Simulation summary

Sn2Cd3SSe4 (R3m) by GGA-PBEsol => ΔHf -0.48 eV/atom
YSeF (Pnma) by SG4 (remark: doubtful: it includes the strain energy of another functional's geometry) => ΔHf -2.82 eV/atom
MgNbCu4 (F-43m) by r²SCAN-L (remark: doubtful: it includes the strain energy of another functional's geometry) => ΔHf 0.08 eV/atom
MgPb3SeSTe2 (Pm) by MACE-MPA-0 (machine-learned potential) => ΔHf -0.55 eV/atom
ZrTi2S3Se3 (P3m1) by r²SCAN+rVV10 (remark: doubtful: it includes the strain energy of another functional's geometry) => ΔHf -1.52 eV/atom
NiCuAl (Cmcm) by LDA => ΔHf -0.44 eV/atom
CuSi2P3 (Imm2) by r²SCAN => ΔHf -0.27 eV/atom
SrPbF6 (R-3) by PBEsol+D3(BJ) (remark: doubtful: it includes the strain energy of another functional's geometry) => ΔHf -2.71 eV/atom
ordered Sn0.125Ge0.625Si0.25 (Amm2) by MACE-MPA-0 (machine-learned potential) => ΔHf 0.05 eV/atom
K2SrI4 (C2/m) by r²SCAN => ΔHf -1.92 eV/atom
Pd4AuSn (C2) by PET-OMat-S (machine-learned potential) => ΔHf -0.33 eV/atom
Cs4Ca2MgZnAs4 (I-42m) by LDA (remark: doubtful: it includes the strain energy of another functional's geometry) => ΔHf -0.73 eV/atom